First-principles data

clean Pt(111), surface Pt atom (bonded to 9 Pt, and to C of the adsorbate; 0.2 Å above the adsorbate-free surface's top heavy atom; one of 2 alike) beside reacted GaMe3 (split into CH3Ga (on Pt) and 2 × CH3 (on Pt)), coverage 0.94 per nm² by PBEsol ΔSCF on r²SCAN+rVV10 geometries (remark: its lab check passed, but had no case like this; other products may be lower) -> core-level Pt 4f7/2 binding energy (from the Fermi level, calibrated to one measured line) 71.40 eV, core-level Pt 4f7/2 binding-energy shift (relative to the substrate's own line) 0.34 eV